DFT results

trigonal SSeSn (P-3m1), ε_biax = -0.8% in the (0001) plane | vdW-DF-cx | strain energy per atom 1.158 meV/atom | avg. in-plane stress (+ = tension) -0.969 GPa
wurtzite AlN, ε_biax = +0.5% in the (0001) plane | r²SCAN+D3(BJ) | strain energy per atom 0.661 meV/atom | avg. in-plane stress (+ = tension) 2.420 GPa
orthorhombic lead tin telluride (PbSnTe2) (Pmma), ε_biax = +1% in the (001) plane | r2SCAN meta-GGA | strain energy per atom 1.376 meV/atom | avg. in-plane stress (+ = tension) 0.667 GPa
rhombohedral Ge7Si6Sn (R3m), under uniaxial strain of +2% in the [0001] direction, other dimensions fixed | DFT (PBEsol) | strain energy per atom 4.195 meV/atom | applied uniaxial stress (σ > 0 for tension) 3.078 GPa
tetragonal CS2Ti2 (I4/mmm), ε_biax = +1% in the (001) plane | PBE+D3(BJ) | strain energy per atom 3.642 meV/atom | avg. in-plane stress (+ = tension) 3.465 GPa
monoclinic C2N3Nb3Zr2 (Cm), under uniaxial strain of +4.5% in the [100] direction, other dimensions fixed | DFT (PBE) (remark: doubtful: it includes the strain energy of another functional's geometry) | strain energy per atom 3.045 meV/atom
Hf2Mo2CN (Cmmm), +2% biaxial strain in the (010) plane | MACE-MPA-0 (machine-learned potential) | strain energy per atom 14.10 meV/atom | avg. in-plane stress (+ = tension) 7.722 GPa
GeSi2 (I-4m2), -1% biaxial strain in the (001) plane | MACE-MPA-0 (machine-learned potential) | strain energy per atom 1.610 meV/atom | avg. in-plane stress (+ = tension) -1.209 GPa
Pb4SeSTe2 (P4/mmm), +1.5% shear strain between [001] and [110] | WC | strain energy per atom 0.340 meV/atom | τ 0.232 GPa
K2HgO2 (I4/mmm), +1% uniaxial strain along [110], other dimensions held | PBE+SOC | strain energy per atom 0.429 meV/atom | applied uniaxial stress (σ > 0 for tension) 0.598 GPa
rhombohedral ordered ZnSn0.5Ge0.5O3 (R3), ε_biax = +1.2% in the (0001) plane | PET-OMat-S (machine-learned potential) | strain energy per atom 3.623 meV/atom | avg. in-plane stress (+ = tension) 4.299 GPa
orthorhombic calcium aluminum hafnium oxide (CaAl2HfO6) (Imm2), uniaxially strained by -1.2% along [100] | PET-OMAD-S (machine-learned potential) | strain energy per atom 1.261 meV/atom | applied uniaxial stress (σ > 0 for tension) -3.435 GPa
In2GaAlSb4 (P-4m2), +2.4% biaxial strain in the (001) plane, other dimensions held | MACE-MPA-0 (machine-learned potential) | strain energy per atom 10.99 meV/atom | avg. in-plane stress (+ = tension) 2.117 GPa
monoclinic intermetallic NiAg2Hg (C2/m), ε_biax = -1.6% in the (100) plane | MACE-MPA-0 (machine-learned potential) | strain energy per atom 0.977 meV/atom | avg. in-plane stress (+ = tension) -1.094 GPa
10H-SiC (P3m1), +3.6% uniaxial strain along [1-100] | Tersoff (force field) | strain energy per atom 18.27 meV/atom | applied uniaxial stress (σ > 0 for tension) 15.61 GPa
trigonal niobium zirconium oxide (NbZr2O6) (P-3m1), ε_biax = +1% in the (11-20) plane | PET-OMat-S (machine-learned potential) | strain energy per atom 2.543 meV/atom | avg. in-plane stress (+ = tension) 3.703 GPa